We ran MS2 on SnPb3 [I-42d] (remark: doubtful: the cell and its end members may not have kept one structure) and found that its ΔH_mix from the I41/amd end members Sn and Pb is 9.549 meV per atom.